{"compound": "monoclinic Ge2HfSi2Ti", "space_group": "No. 3", "system": "(2+2) SL", "method": "PET-OMat-S (machine-learned potential)", "heat of formation [eV per atom]": -0.44}
{"compound": "orthorhombic Ag2CuIn", "space_group": "No. 25", "method": "MACE-MPA-0 (machine-learned potential)", "heat of formation [eV per atom]": 0.07}